DFT results

With DFT (r2SCAN), we obtain for the (010) surface of Mn5Si in Cmmm (ending in 2 Mn over 2 Mn and Mn) a work function of 4.23 eV. With DFT (r2SCAN), we obtain for the F_O–v_O center in cubic Sc2O3 a binding energy (positive if they attract) (F_O(+1) + v_O(+2) → F_O–v_O(+3)) of -0.41 eV, a binding energy (positive if they attract) (F_O(+1) + v_O(+1) → F_O–v_O(+2)) of -0.21 eV, a binding energy (positive if they attract) (F_O(+1) + v_O(0) → F_O–v_O(+1)) of 0.02 eV, a binding energy (positive if they attract) (F_O(0) + v_O(0) → F_O–v_O(0)) of 0.25 eV and a binding energy (positive if they attract) (F_O(-1) + v_O(0) → F_O–v_O(-1)) of 0.21 eV. Calculations on O_i in γ-BiB3O6 with DD-RSH-CAM yield a transition level above valence band (+1/0) of 1.61 eV, a transition level below conduction band (+1/0) of 4.44 eV, a transition level above valence band (0/-2) of 3.89 eV and a transition level below conduction band (0/-2) of 2.16 eV. Calculations on the (001) face of Cs2GeSe3 in C2/m (Se-terminated, with Cs beneath, from the bulk band edges) with r2SCAN+rVV10 yield an electron affinity of 2.80 eV. With hybrid DFT (HSE06), we obtain for the Mg_Si–Cu_i center in α-quartz SiO2 in P3_221 (remark: Mg_Si–Cu_i can rearrange into a lower defect; the host may rearrange around Mg_Si(0)) a binding energy (positive if they attract) (Mg_Si(0) + Cu_i(+2) → Mg_Si–Cu_i(+2)) of 1.92 eV. Calculations on the (100) face of EuPt2 in Fd-3m (terminated by 2 Pt, with Eu beneath) with DFT (r2SCAN) yield a work function of 4.33 eV. Calculations on Zn_i in Zn2BeO3 in Imm2 with r2SCAN with HSE06 band edges (remark: further charges may be stable) yield a transition level above valence band (+2/+1) of 3.42 eV and a transition level below conduction band (+2/+1) of 0.15 eV. Calculations on Mo_La in hexagonal La2O3 in P-3m1 with DD-RSH-CAM yield a transition level above valence band (+4/+3) of 1.59 eV, a transition level below conduction band (+4/+3) of 4.70 eV, a transition level above valence band (+3/+2) of 2.78 eV, a transition level below conduction band (+3/+2) of 3.52 eV, a transition level above valence band (+2/+1) of 3.73 eV and a transition level below conduction band (+2/+1) of 2.56 eV.